Calculated properties

Formula  Space group  System  Functional  Remark  Highest zone-center phonon [cm⁻¹]
Cd2BVO6  R3  -  PET-OMat-S (machine-learned potential)  without LO-TO splitting  1070
YSeH  P-6m2  +2.4% uniaxial strain along [11-20], other dimensions held  DFT (LDA)  without LO-TO splitting  1113
In4PAs3  P-43m  +1.6% uniaxial strain along [111]  DFT-r2SCAN  without LO-TO splitting  295
NiCu2Al intermetallic  F-43m  at 6 GPa  DFT-PBEsol  without LO-TO splitting  334